(100)-oriented Co5 Cr1 surface (C2/m, #12), 14.7 Å thick film | r²SCAN (remark: doubtful) | net spin moment 1.41 μB/atom
Al1 Ge2 Nd1 (P-3m1, #164) | MACE-MPA-0 (machine-learned potential) | C44 31.44 GPa | highest phonon frequency at q = 0 for the cell used in the calculation 262.4 cm^-1 | ν_VRH 0.360 | longitudinal wave speed c_L in a polycrystal 4.093 km/s | aggregate shear-wave velocity V_S 1.913 km/s | Debye temperature from elastic constants 227.2 K
(100)-oriented Ag4 Au1 In1 surface (Cmmm, #65), 8.2 Å thick film | HSE | work function Φ 4.29 eV
Al4 As8 Ga1 In3 (Pm, #6), S_As center (site 6 of 8), site fraction 1/16 | r²SCAN | a-axis lattice constant 8.218 Å | lattice constant b 4.153 Å | c lattice constant 12.32 Å | average distance from the dopant site to its 4 nearest neighbors 2.495 Å | relative change in mean atomic volume -0.118 %
MgPdCuO4 (Imma) | DFT-LDA (remark: doubtful: the moment doesn't fit the electron count, so bands are partly filled on this k-mesh) | max. atomic spin moment m_s 0.499 μ_B
Cu3Au-type Pt3In, Sn_Pt center, site fraction 1/24 | PET-OMat-S (machine-learned potential) | ΔE_sub -0.35 eV
Ca1 Cu6 Sb4 (P3, #143), Sb_i[0] center, pure-element reservoirs, 33-atom supercell | HSE (remark: doubtful: it includes the strain energy of another functional's geometry) | defect formation enthalpy ΔH_f 2.59 eV
Li2H4O2BrI (Pmm2), neutral I-on-Br antisite, 40-atom cell, from the pure elements | PET-OMat-S (machine-learned potential) | defect formation enthalpy ΔH_f 0.59 eV
(11-20)-oriented Cu1 Ni1 Sr2 surface (R3m, #160), 6.2 Å thick film | BEEF-vdW (remark: doubtful: it includes the strain energy of another functional's geometry) | surface energy per unit area 0.64 J/m^2
Ge2 Mo1 Si2 W1 (Amm2, #38) | r²SCAN | N(E) within ~0.4 eV of E_F 0.146 states/eV per atom | ΔH_mix relative to WGeSi (Fmm2) and MoGeSi (Fmm2) -1.867 meV atom⁻¹
Cd1 S2 Zn1 (Pmm2, #25), V_Cd[0] center (site 2 of 2), pure-element reservoirs, 24-atom supercell | r²SCAN | defect formation enthalpy ΔH_f 4.30 eV
VBr2I (Cmcm), neutral Br vacancy, 32-atom cell, from the pure elements | r²SCAN+D3(BJ) | defect formation enthalpy ΔH_f 2.01 eV